{"formula": "gas-phase ligand exchange Ir(Me-amd)(CO)2 + AlH3 → IrH(CO)2 + AlH2(Me-amd)", "case": "Me-amd: N,N'-dimethylacetamidinate", "xc": "PW6B95-D3(BJ) on a saddle from the learned potential OrbMol-v2", "remark": "not checked against measurements; DFT didn't confirm this saddle", "relative electronic energy of the singlet TS for step 2 of 2 (separated reactants taken as zero) [kJ mol⁻¹]": -220.7}
{"formula": "amorphous InGaZnO4 with 6.9 OH per nm²", "case": "reaction O-H* + InCl3 → O-InCl2* + HCl (first ligand exchange), 1.16 nm² cell", "xc": "transition-state theory on RPBE//r2SCAN+rVV10", "remark": "r2SCAN+rVV10 missed its lab check on barriers; a lower path may exist; a more strongly bound state lies off this path; one patch of a glass that a learned potential made; the gas binds more strongly elsewhere, from where a barrier would be higher", "lg(k/s⁻¹) for passage over the barrier from the adsorbed state at 100 °C": 0.6, "lg(k/s⁻¹) for passage over the barrier from the adsorbed state at 200 °C": 3.4, "lg(k/s⁻¹) for passage over the barrier from the adsorbed state at 300 °C": 5.3, "lg(k/s⁻¹) for passage over the barrier from the adsorbed state at 400 °C": 6.6}